Calculated properties

With rev-vdW-DF2, we obtain for the elementary step CH₃CH₂OH* → CH₃CH₂O* + H* on O-covered Mo(110) with 10.7 preadsorbed O atoms per nm² (lateral cell area: 1.12 nm²) (remark: the layer has a lower arrangement that the search missed) a breaking O-H bond distance at the TS of 1.29 Å, a ν‡ (magnitude of the imaginary frequency, fixed slab) of 1453 cm^-1, a net Bader charge of the adsorbate at the transition state of -0.30 e and a ZPE correction to the forward barrier of -0.19 eV.